Calculated properties

Task: estimate the r²SCAN result for L21 Co$_2$HfAl.
Answer: real part of the dielectric function at 633 nm 9.1 and imaginary part of the dielectric function at 633 nm 18

Q: What does r²SCAN give for SrAg3As2 (C2/m)?
A: The plasma frequency ω$_p$ is 2.27 eV, the r.m.s. Fermi speed is 4.29 ×10⁵ m/s, the λ × ρ$_0$ is 46.9 ×10⁻¹⁶ Ω m², the plasma frequency along the direction where it is lowest is 1.37 eV, the maximum plasma frequency is 2.78 eV and the product of bulk resistivity and mean free path (ρ$_{0λ}$) along the optimal axis is 34.9 ×10⁻¹⁶ Ω m².

Q: What does r²SCAN give for Co2CrGe (P4/mmm)?
A: The nearest-neighbour Co–Cr distance is 2.47 Å and the nearest-neighbour Co–Ge distance is 2.47 Å.

Task: estimate the r²SCAN result for Cr$_5$Ta$_3$N$_4$ (P4mm, #99).
Answer: transport spin polarisation -11 %